First-principles data

We ran LDA on PBEsol geometries on randomly placed F atoms on Al sites in Al in Fm-3m (12.0 per 100 lattice sites) (remark: the lattice partly rebuilt itself on relaxing) and found that its density of states at the Fermi level is 0.36 states/(eV atom).
We ran LDA on PBEsol geometries on randomly placed Zn atoms on Si sites in TiSi2 in Fddd (11.9 per 100 lattice sites, or 18% of the Si sites) and found that its density of states at the Fermi level is 0.59 states/(eV atom).
We ran r²SCAN on PBEsol geometries on Mg randomly substituted for W in tungsten in Im-3m (3.0 defects per 100 lattice sites) and found that its density of states at the Fermi level is 0.39 states/(eV atom).
We ran r2SCAN on a free-standing 2.97 nm thick (112) film of Al3Ti in I4/mmm (D022 structure, 13 atomic layers) (remark: magnetic here, unlike the bulk, perhaps spuriously; functionals differ widely on its moments) and found that its density of states at the Fermi level is 0.425 states/(eV atom).
We ran PBEsol on rescaled r²SCAN geometries on an isolated [100] wire in vacuum, 1.01 nm in diameter, of titanium aluminide in P4/mmm (Miller indices of the 4-atom cell, 20 atoms per periodic unit, composition Al10Ti10) and found that its density of states at the Fermi level is 1.03 states/(eV atom).
When Al randomly substituted for Si in nickel disilicide in Fm-3m (2.9 defects per 100 lattice sites, i.e. 4% of the Si sublattice) is calculated with r²SCAN on PBEsol geometries, the density of states at the Fermi level is 0.24 states/(eV atom).
We ran r2SCAN on a freestanding 2.94 nm thick membrane with (0001) surface orientation, made of ditantalum nitride in P-3m1 (slab of 18 atomic layers cleaved to leave Ta 1.26 Å above the underlying N plane on each face) and found that its density of states at the Fermi level is 0.447 states/(eV atom).
When a freestanding 2.39 nm thick membrane with (110) surface orientation, made of AlSc in Pm-3m (thickness of 10 atomic planes) is calculated with r2SCAN, the density of states at the Fermi level is 0.419 states/(eV atom).
We ran PBEsol on rescaled r²SCAN geometries on a freestanding 1.1 nm thick membrane with (100) surface orientation, made of cobalt monosilicide in P2_13 (thickness 20 atomic layers, each face terminated by Co and Si and cut 0.87 Å above the subsurface Co/Si layer, ordered N adatoms on the top face only, areal density 5.2 nm⁻²) (remark: functionals differ widely on its moments) and found that its density of states at the Fermi level (per atom of the conductor) is 0.602 states/(eV atom).
We ran r2SCAN on an isolated [010] wire in vacuum, 1.36 nm in diameter, of titanium monosilicide in Pnma (wire stoichiometry Ti18Si18, 36 atoms in the 1D unit cell) (remark: magnetic here, unlike the bulk, perhaps spuriously; functionals differ widely on its moments; another spin state competes) and found that its density of states at the Fermi level is 0.473 states/(eV atom).
We ran LDA on PBEsol geometries on Ru54Mo36N10 in the amorphous state (from a melt-quench simulation) (remark: a learned potential made the glass) and found that its density of states at the Fermi level is 0.81 states/(eV atom).
We ran r2SCAN on a free-standing 1.76 nm thick (110) film of Os2Al3 in I4/mmm (8 atomic layers) and found that its density of states at the Fermi level is 0.583 states/(eV atom).